Simulation summary

Compound  Space group  Case  Method  Remark  Result
polar orthorhombic (Pca21) Hf0.5Zr0.5O2  -  (101) film at -3% biaxial strain, one quasi-random Hf16Zr16O64 cell, single domain, axis 1 the long one and 3 along the polarization as counted from fluorite  DFT (LDA)  not checked against measurements  piezoelectric constant e33 -2.19 C/m²; piezoelectric constant e31 -1.17 C/m²; piezoelectric constant e32 -2.17 C/m²; piezoelectric constant e15 -0.18 C/m²; piezoelectric constant e24 0.70 C/m²
the gas-phase reaction ZnEt2(NH2Me) → ZnEt2 + MeNH2  -  -  CCSD(T)//PBE0-D3(BJ)  not checked against measurements  bond dissociation enthalpy at 298 K 44.8 kJ/mol
Al6Re  Cmcm  -  PBEsol + Boltzmann transport  the same calculation in r2SCAN missed its lab check  phonon-limited resistivity at 673 K (along a) 189 μΩ cm; phonon-limited resistivity at 673 K (along b) 89.7 μΩ cm; phonon-limited resistivity at 673 K (along c) 97.5 μΩ cm; phonon-limited resistivity at 673 K (averaged over directions) 112 μΩ cm
isolated slab with 3 metal-atom layers built from bulk non-polar Pbcn HfO2 in the (101) orientation  -  pristine surface, indexed using lattice parameters 4.9, 5.7 and 5.2 Å  r2SCAN+rVV10  not checked against measurements; the film left that phase as it relaxed, and what it became depends on the search  excess energy per surface area (mean of both faces, relative to the crystal) 1.596 J/m²; energy relative to the bulk monoclinic (P21/c) phase 1475.6 meV per cation; magnitude of the difference between its faces' vacuum levels 0.01 eV